DFT results

HSE06 hybrid DFT run on GaSe, substitutional tellurium impurity at the selenium site (site 1 of 3) in a sheet, 1 in 18 finished: a-axis lattice constant = 3.790 Å, unit cell dimension b = 22.33 Å, distance between the outermost atomic planes = 5.248 Å, mean dopant–neighbour distance over the 3 closest atoms = 2.656 Å, change in the in-plane area per atom = 0.710 %
N12 run on Ca3Zn2Ga [P4/mmm], (110) surface, 10.2 Å film (remark: doubtful: it includes the strain energy of another functional's geometry) finished: surface energy = 0.8 J/m²